Simulation summary

hexagonal SiC in P63mc, hexagonal, single Shockley fault with Zhdanov notation (3,1) on (0001), 4H polytype, Zhdanov notation read towards the Si face, 2% biaxial compressive strain in the plane by PBEsol on r²SCAN geometries => −eΔφ across the fault, going toward the cation face (φ = electrostatic potential) 0.002 eV
hexagonal CdS in P63mc, hexagonal, I2 stacking fault on (0001), in-plane biaxial strain of −2% (negative = compressive) by PBEsol on r²SCAN geometries => −eΔφ across the fault, going toward the cation face (φ = electrostatic potential) -0.042 eV
hexagonal ZnO in P63mc, hexagonal, I2 stacking fault on (0001) by PBEsol on r²SCAN geometries => −eΔφ across the fault, going toward the cation face (φ = electrostatic potential) -0.145 eV
hexagonal GaN in P63mc, hexagonal, intrinsic I1 fault on the (0001) plane by HSE06 on r²SCAN geometries => −eΔφ across the fault, going toward the cation face (φ = electrostatic potential) -0.100 eV
GaSb in F-43m, intrinsic stacking fault on (111), under 2% tensile biaxial strain in the plane by HSE06 on r²SCAN geometries (remark: the cell has little or no gap) => −eΔφ across the fault, going toward the cation face (φ = electrostatic potential) -0.009 eV
CdTe in F-43m, coherent twin boundary on (111), a rotation twin by PBEsol on r²SCAN geometries => −eΔφ across the fault, going toward the cation face (φ = electrostatic potential) 0.005 eV
InP in P63mc, I2 stacking fault on (0001) by HSE06 on r²SCAN geometries => −eΔφ across the fault, going toward the cation face (φ = electrostatic potential) -0.038 eV